Simulation summary

Crystal	Symmetry	Case	Theory	Remark	Result
gas-phase dissociative ionization e⁻ + NiCl2(cod) → NiCl2 + cod⁺ + 2 e⁻	-	cod: 1,5-cyclooctadiene	PBE0-D3(BJ)//ωB97X-D3(BJ)	not checked against measurements	0 K thermochemical limit for the reaction 9.60 eV
non-crystalline InGaZnO4 formed by cooling at 270 kelvin per picosecond	-	In atom (bonded to 6 O; 3.88 Å from the defect) at an O vacancy holding one H (charge +1; as H on metal; the missing O was bonded to 2 In and 2 Ga; nearest metals Ga at 1.8 Å, In at 2.1 Å, Ga at 2.3 Å, In at 2.5 Å and In at 3.6 Å)	HSE06 on r2SCAN geometries	such values missed their lab check, which had only other elements; a learned potential made the glass	C_Q(¹¹⁵In) 238 MHz
adsorbed HI on Ni(111)	-	-	rev-vdW-DF2	this method missed its lab check on binding energies; some starts fell apart, so it may be short-lived	adsorption Gibbs free energy ΔG_ads(T, p) at T = 200 °C and p = 10 Pa, harmonic approximation 0.45 eV; adsorption Gibbs free energy ΔG_ads(T, p) at T = 300 °C and p = 10 Pa, harmonic approximation 0.67 eV; adsorption Gibbs free energy ΔG_ads(T, p) at T = 400 °C and p = 10 Pa, harmonic approximation 0.88 eV
atomic H adsorbed on Ir(111) precovered with 1.9 (EtCp) per nm²	-	1.61 nm² cell	r2SCAN+rVV10//rev-vdW-DF2	the same calculation in rev-vdW-DF2 missed its lab check on clean surfaces	formation energy referenced to gas-phase H2 -0.43 eV
atomic H on the Si-terminated tetragonal MoSi2(112) surface	-	1.2 H atoms/nm², most stable site	rev-vdW-DF2	-	H local vibrational mode (LVM) frequency, lowest of three, host frozen 497 cm⁻¹; frequency ν of the second stiffest of the three localized H modes with the host held fixed 578 cm⁻¹; highest of the three vibrational frequencies of H (host atoms fixed) 2005 cm⁻¹
amorphous In-Ga-Zn oxide (In:Ga:Zn = 4:2:3)	-	O atom (bonded to 1 In, 1 Ga and 2 Zn at 1.97 to 2.23 Å), defect-free, quenched sample 5	r2SCAN with semicore states	such values missed their lab check; a learned potential made the glass; the sign means little, as η is near 1	NQCC C_Q for ¹⁷O 1.33 MHz
Hf on Mo's site in free-standing monolayer 2H-MoS2	-	-	r2SCAN+rVV10	such values missed their lab check	charge-state transition level (-/2-) referenced to the VBM 1.69 eV; charge-state transition level (-/2-) under the CBM 0.08 eV; defect level ε(-1/-2) with respect to the vacuum level -4.47 eV
wurtzite zinc(II) oxide	P6_3mc, No. 186	Zn-site Cu (CuZn), lowest-energy configuration for each charge state	DD-r2SCAN	not checked against measurements	charge-state transition level (+/0) referenced to the VBM 0.55 eV; pressure coefficient of the energy separation from the VBM up to the (+1/0) level -4 meV/GPa; pressure coefficient of the depth of the (+1/0) charge transition level below the conduction band edge 20 meV/GPa
free-standing (111) slab of monoclinic (P21/c) Hf0.5Zr0.5O2 with 2 cation layers	-	alternating Hf and Zr planes, 4 H2O adsorbed per 49 Å² cell on each surface	r2SCAN+rVV10	not checked against measurements; sensitive to the arrangement of H; the k-mesh can miss a band edge	IP (surface with the higher vacuum level) 6.56 eV; IP (surface with the lower vacuum level) 6.40 eV; electron affinity χ on the side with the higher vacuum level 1.88 eV; electron affinity of the surface with the lower vacuum level 1.72 eV; calculated band gap (counting any surface states) 4.68 eV
silanol-terminated SiO2 (α-cristobalite, (101) face) with 4.9 single ≡Si–OH sites per nm²	-	F atom (bonded to Si of the surface) of reacted GeF4 (split into F3GeHO (with OH from the slab, with no bond to the surface) and F (on Si)), adsorbed at a surface density of 0.61 × 10¹⁴ per cm²	r2SCAN ΔSCF on r2SCAN+rVV10 geometries	not checked against measurements; other products may be lower	F 1s binding energy minus that of F bonded to Ge in gaseous GeF4 -1.28 eV; initial-state contribution to the F 1s core-level shift relative to F bonded to Ge in gas-phase GeF4 -0.54 eV; F 1s BE shift due to final-state effects, referenced to F bound to Ge in GeF4 vapor -0.74 eV
vacancy of Sb beside a vacancy of Sb in free-standing monolayer antimonene (buckled honeycomb)	-	-	r2SCAN+rVV10 with spin–orbit coupling	such values missed their lab check	charge-state transition level (0/-) referenced to the VBM 1.15 eV; charge-state transition level (0/-) under the CBM 0.09 eV; defect level ε(0/-1) with respect to the vacuum level -3.66 eV
4H-SiC(0001) with 1 ML of H (one atop each surface Si)	-	reaction Si-H* + SiMe3(NMe2) → Si-NMe2* + SiHMe3 (SiMe3(NMe2) = (dimethylamino)trimethylsilane), 0.98 nm² surface unit cell, gas-phase pressure of 10 Pa	transition-state theory on r2SCAN+rVV10	this method missed its lab check on sticking probabilities; on the hexagonally stacked one of this polytype's two terraces; with estimated vibrations	base-10 logarithm of the per-site net rate in s⁻¹ at 150 °C, assuming no competing reactions -40.0; base-10 logarithm of the per-site net rate in s⁻¹ at 250 °C, assuming no competing reactions -32.9; base-10 logarithm of the per-site net rate in s⁻¹ at 350 °C, assuming no competing reactions -28.0; base-10 logarithm of the per-site net rate in s⁻¹ at 450 °C, assuming no competing reactions -24.4
breakup of the free In(OH)⁺ cation into a neutral In atom and the fragment ion OH⁺	-	-	ωB97M-V//ωB97X-D3(BJ)	not checked against measurements	dissociation energy (T = 0 K) 7.87 eV
regular Hf-O bond near the a-HfO2/a-In3GaZn2O8 interface	-	1.7 Å into the amorphous HfO2 from interface 2, total charge 0, reaction: Hf-O + H2 → Hf-H + H-O	RPBE	one path at one site in one model; not checked against measurements	forward activation energy 1.04 eV; back-reaction barrier, Eb,rev 0.46 eV; ΔE_rxn 0.58 eV
gaseous P(OEt)2⁺	-	singlet, cation of: diethoxophosphorus	ωB97X-D3(BJ)	-	energy of zero-point vibrations 3.920 eV
initially unpassivated NiAl(110) with fluorine adsorbed to an areal density of 13.0 atoms/nm²	-	0.92 nm² slab cell	rev-vdW-DF2//r2SCAN+rVV10	a rebuilt layer, which a real surface needn't reach; r2SCAN+rVV10 missed its lab check on level shifts	φ 4.61 eV; ΔΦ relative to the unmodified surface -0.28 eV
a C dangling bond (backed by three Si) near the interface of Al2O3 on 4H-SiC(0001)	-	0.9 Å into the 4H-SiC from interface 2, the C face, (000-1), of 4H-SiC against Al2O3, total charge 0, reaction: C• + H2 → C-H + H	RPBE	one path at one site in one model; the released atom ends up bonded, not free; the start is hardly a minimum; no saddle lies above both ends; the same calculation in HSE06 missed its lab check	forward activation energy 0.00 eV
breakup of the free negative ion FeF(CO)4⁻ into Fe(CO)4 and F⁻ fragments	-	-	ωB97M-V//ωB97X-D3(BJ)	not checked against measurements; the double hybrid and the other functionals disagree; a ground state's spin is unsure	dissociation energy (T = 0 K) 2.67 eV
ClF3 adsorbed on fluorinated monoclinic HfO2(001), with 7.6 bridging F per nm²	-	coverage 0.95 per nm², intact	r2SCAN+rVV10	one of several forms of this termination; the surface is metastable, as it has a lower form; at best metastable, as a reacted form is lower in r2SCAN+rVV10	energy cost of deforming the surface to its adsorbed geometry 0.17 eV; adsorbate strain energy (distortion/interaction analysis) 0.17 eV; interaction energy of adsorbate and substrate frozen in their adsorbed geometries -1.23 eV; non-local dispersion part of the adsorption energy -0.26 eV; ΔZPE of adsorption 0.03 eV; highest adsorbate harmonic frequency 775 cm⁻¹
surface-hydroxylated (0001) α-Al2O3 (areal density of bridging OH = 15.3 nm⁻²)	-	Cl atom (in Cl2HHfO; bonded to Hf; accepting an H bond from O; Cl-Hf 2.43 Å) of the adsorbed product of the step O-HfCl3* + H2O → O-HfCl2(OH)* + HCl (earlier: HfCl4 binds at O-H and loses Cl as HCl), adsorbed at a surface density of 0.73 × 10¹⁴ per cm²	HSE06 ΔSCF on r2SCAN+rVV10 geometries	not checked against measurements; the product may have lower forms	Cl 2p3/2 binding energy minus that of Cl bonded to Hf in gaseous HfCl4 -3.12 eV
bare rutile TiO2(110)	-	ligand transfer O* + SO2Cl2 → O-SO2Cl* + Cl*, which hands Cl to a top Ti atom (originally bonded to 5 O), 1.15 nm² cell	ωB97M-V//r2SCAN+rVV10	not checked against measurements; a higher saddle may lie on the way; sensitive to the slab's thickness; the barrier may be largely the molecule's release from another site	intrinsic activation energy (relative to the adsorbed reactant) 2.16 eV; transition-state energy relative to the separated reactants 1.06 eV; transition-state energy relative to the final state, ETS − EFS 3.59 eV; effective barrier, defined as the largest rise from any state to a later state 2.16 eV
gaseous MoH((CH3)3CN)2(N(CH3)2)	-	-	ωB97X-D3(BJ)	-	permanent dipole moment 2.24 D
one Ta atom on a free-standing octahedral (1T) ZrS2 monolayer missing one S atom from the upper face and a nearest S atom from the lower face	-	transition-state structure for through-plane migration across the sheet	r2SCAN+rVV10	-	normal distance to the central plane of the 2D layer 1.44 Å; Bader charge on the Ta atom 1.00 e; Hirshfeld moment on Ta 0.70 μ_B; total spin moment M_tot 1 μ_B; minimum Ta–S separation 2.30 Å; minimum Ta–Zr separation 2.85 Å
Cl loss from cyclic C(CH2CH3)(SiCl)CHCHCHCH* to cyclic C(CH2CH3)(Si)CHCHCHCH* and adsorbed Cl on Si-terminated CoSi2(111)	-	-	r2SCAN+rVV10//rev-vdW-DF2	the same calculation in rev-vdW-DF2 missed its lab check; the saddle has no imaginary mode on a rigid slab; a lower path, on which other bonds change too, may exist; the barrier may be too low, as DFT didn't follow the whole path	Ea from the adsorbed reactant 1.02 eV
SiO2 on fully strained Si0.75Ge0.25(001) (a∥ = a_Si)	-	Si dangling bond (backed by two Si and one Ge, a model of the Pb1 centre) near the interface, 1.0 Å into the Si0.75Ge0.25 from interface 1, total charge 0, reaction: Si-H + HF → Si-F + H2	r2SCAN + harmonic transition-state theory	one path at one site in one model; the products have a lower arrangement; only H's modes are counted; no tunnelling; not checked against measurements	H/D KIE for the reverse step at 125 °C 2.0; H/D KIE for the reverse step at 400 °C 1.9
O interstitial in 3:1:1 (In:Ga:Zn) amorphous In-Ga-Zn oxide	-	peroxide configuration when the defect charge is 0, one O coordinated by two In (2.23, 2.26 Å), the other by In (2.08 Å) and Ga (2.14 Å)	HSE06	a learned potential made the glass; not checked against measurements, and a related check on crystals missed; a single hole may be bound too weakly; one site in one model	effective U parameter (correlation energy) -1.07 eV
first transition state in the aqueous cleavage of the Ge-O bond of Ge(OH)2F-OSiH3 (a cluster model of SiGe's oxide) by HF	-	3 further explicit waters, etchant at 1 mol/L, associative path; at this point: Ge-F forms and H transfer	B3LYP-D4/C-PCM	-	length of the Ge–O bond to the leaving group 1.753 Å; magnitude of the imaginary frequency ν‡ 106 cm⁻¹; Ge···F distance for the bond being formed 2.536 Å; angle between the forming bond and the leaving-group bond 80 °
β-Si3N4(0001) slab terminated by 6.0 NH2 and 6.0 NH per square nanometer of surface	-	C atom (in C6H16HfN2; bonded to 3 H and N; one of 2 alike) of the adsorbed product of the step N-H* + N-Hf(NEtMe)3* → (N)2Hf(NEtMe)2* + HNEtMe (earlier: Hf(NEtMe)4 binds at N-H and loses NEtMe as HNEtMe), adsorbed at a surface density of 0.67 × 10¹⁴ per cm²	PBEsol ΔSCF on r2SCAN+rVV10 geometries	not checked against measurements; the product may have lower forms	EB(C 1s) − EB(C 1s of C bonded to 3 H and one N in gaseous TEMAH) -1.07 eV
Ru on Pt's site in free-standing monolayer 1T-PtS2	-	-	rev-vdW-DF2	such values missed their lab check	charge-state transition level (+/0) referenced to the VBM 0.03 eV; charge-state transition level (+/0) under the CBM 1.73 eV; defect level ε(+1/0) with respect to the vacuum level -6.53 eV; charge-state transition level (0/-) referenced to the VBM 1.12 eV; charge-state transition level (0/-) under the CBM 0.64 eV; defect level ε(0/-1) with respect to the vacuum level -5.44 eV
CC(C)O adsorbed on Mo(110)	-	-	rev-vdW-DF2	some starts fell apart, so it may be short-lived	shortest interfacial C–Mo bond, adsorbate C to surface Mo 2.07 Å; shortest interfacial O–Mo bond, adsorbate O to surface Mo 2.12 Å; maximum C–C bond distance in the adsorbate 1.45 Å; C-O bond length of the adsorbed species 1.41 Å
wurtzite GaN	P63mc	Sn on Ga's site next to a vacancy of Ga, charge -1, spin 1/2, about C1 symmetry, nucleus: Ga with 4 N at 1.92 to 1.96 Å, 1.92 Å from the atom with the most spin, the higher in isotropic coupling's size of 2 such	r2SCAN on HSE06 geometries	the isotropic part lacks core polarization; in a test radical the isotropic part was over 25% off the all-electron value	isotropic hyperfine parameter a(⁶⁹Ga) -107 MHz; axial hyperfine coupling constant b of ⁶⁹Ga (with A∥ = a + 2b) 1.17 MHz
RuO3(ads) → RuO2(ads) + O(ads) on Ru(0001) at an I precoverage of 5.9 nm⁻²	-	slab cell with a surface area of 1.02 nm²	RPBE//rev-vdW-DF2	the saddle has no imaginary mode on a rigid slab	Ea from the adsorbed reactant 0.19 eV; ETS − E(separately adsorbed products) 1.13 eV; transition-state energy relative to that on the clean surface, both referenced to the gas phase 2.08 eV